Q: What does r2SCAN meta-GGA give for the (010) surface plane of orthorhombic IrF4 in Fdd2 (half a layer of F termination above half a layer of F and Ir, from the bulk band edges)?
A: The electron affinity χ is 7.86 eV.

When SrTiO3 (perovskite, Pm-3m) is measured, the electron affinity is 4.1 eV.
Q: What does HSE06 hybrid DFT give for the (001) surface plane of monoclinic SrTiO3 in P21/m (O termination above Sr, from the bulk band edges)?
A: The electron affinity χ is 1.04 eV.

Task: estimate the HSE06 hybrid DFT result for the (112) surface of Sr3Cu2O5 in Immm (ending in Cu over O, from the bulk band edges).
Answer: electron affinity χ 2.78 eV

Q: What does HSE06 hybrid DFT give for the (10-11) surface of delafossite CuRhO2 in R-3m (ending in half a plane of Cu over O, from the bulk band edges)?
A: The electron affinity χ is 3.93 eV.

Q: What does r2SCAN meta-GGA give for the (11-2) surface of YSc3(BO3)4 in P-1 (ending in 4 O over YSc3B4O4, from the bulk band edges)?
A: The electron affinity χ is 2.55 eV.

Measurements on Al2O3 (phase not stated) find an electron affinity of 1 eV.
Q: What does r2SCAN meta-GGA give for the (01-12) surface of α-Al2O3 in R-3c (ending in O over Al, from the bulk band edges)?
A: The electron affinity χ is 0.14 eV.

Task: estimate the r2SCAN+U result for the (110) surface plane of monoclinic Sr3Fe2WO9 in C2/m (half a layer of Fe termination above O (out of SrO3), half a layer of Fe, SrO2 (out of SrO3), half a layer of Fe and SrO, from the bulk band edges).
Answer: electron affinity χ 2.39 eV

Task: estimate the HSE06 hybrid DFT result for the (001) surface plane of monoclinic PtGe2Te2Se2 in C2/m (Se termination above GeTe, from the bulk band edges).
Answer: electron affinity χ 5.02 eV

Q: What does r2SCAN meta-GGA give for the (10-10) surface plane of 1:2 ordered perovskite Ba3CaNb2O9 (half a layer of BaCaO termination above 2 O, from the bulk band edges)?
A: The electron affinity χ is 0.96 eV.

Q: What does HSE06 hybrid DFT give for the (110) surface plane of cubic MnSc2S4 in Fd-3m (half a layer of S termination above half a layer of Sc, half a layer of S and MnScS2, from the bulk band edges)?
A: The electron affinity χ is 4.29 eV.

Q: What does r2SCAN meta-GGA give for the (001) surface plane of tetragonal AgCu2TaS4 in P-42m (half a layer of Ag termination above 2 S, from the bulk band edges)?
A: The electron affinity χ is 2.33 eV.

Task: estimate the HSE06 hybrid DFT result for the (102) surface of Ba2SrO3 in Fddd (ending in BaSrO2 over Ba2O2, from the bulk band edges).
Answer: electron affinity χ 0.24 eV

Task: estimate the HSE06 hybrid DFT result for the (001) surface plane of monoclinic Cu2Ga2SeS3 in C2 (Cu termination above Se, from the bulk band edges).
Answer: electron affinity χ 3.76 eV

Q: What does r2SCAN meta-GGA give for the (110) surface of M-type GdTaO4 in C2/c (ending in GdO over O, from the bulk band edges)?
A: The electron affinity χ is 0.96 eV.

Task: estimate the HSE06 hybrid DFT result for the (001) surface of Ba4Zr3TiO12 in P4/mmm (ending in ZrO2 over BaO, ZrO2, BaO and ZrO2, from the bulk band edges).
Answer: electron affinity χ 2.90 eV

Q: What does r2SCAN+U give for the (21-34) surface of TiNb3O6 in R-3 (ending in TiO2 (out of TiNb3O6) over NbO2 (out of TiNb3O6), TiNb2O4 (out of TiNb3O6), Nb3O4 (out of TiNb3O6) and TiNb3O6, from the bulk band edges)?
A: The electron affinity χ is 3.30 eV.

Task: estimate the HSE06 hybrid DFT result for the (0001) surface plane of apatite-type Ba5Mn3O12F (half a layer of Ba termination above 3 O, from the bulk band edges).
Answer: electron affinity χ 1.67 eV

Q: What does r2SCAN+rVV10 give for the (100) surface plane of cubic Nd3Au3Bi4 in I-43d (half a layer of Nd2Au2 termination above 2 Bi, from the bulk band edges) (remark: 4f levels left out)?
A: The electron affinity χ is 3.65 eV.

Q: What does HSE06 hybrid DFT give for the (001) surface of SrGaH5 in Pnma (ending in H (out of GaH3) over GaH2 (out of GaH3) and 2 H, from the bulk band edges)?
A: The electron affinity χ is 2.20 eV.

Task: estimate the HSE06 hybrid DFT result for the (010) surface of MnV2O6 in C2/c (ending in 2 O over MnV2, from the bulk band edges).
Answer: electron affinity χ 5.27 eV

Task: estimate the HSE06 hybrid DFT result for the (100) surface plane of cubic Ca2NF in Fd-3m (Ca termination above NF, from the bulk band edges).
Answer: electron affinity χ 0.37 eV

Q: What does r2SCAN+rVV10 give for the (1-10) surface plane of triclinic Tm2(C2O4)3·6H2O in P-1 (3 H termination above OH2 (out of O3H2), H, 2 O, 2 O (out of O3H2) and C, from the bulk band edges) (remark: 4f levels left out)?
A: The electron affinity χ is 2.38 eV.

Q: What does HSE06 hybrid DFT give for the (101) surface plane of Dion–Jacobson phase CsSr2Nb3O10 (half a layer of O termination above O and Sr, from the bulk band edges)?
A: The electron affinity χ is 3.78 eV.

Q: What does HSE06 hybrid DFT give for the (20-1) surface plane of monoclinic C8H14N2O9Sr in C2/c (O (out of H2O) termination above C, C, H2O, HO2, C, H, N, HO, C, SrC2H4O, C, HO, N, H, C, HO2, H2O, C, C, H2O and HO2, from the bulk band edges)?
A: The electron affinity χ is 1.37 eV.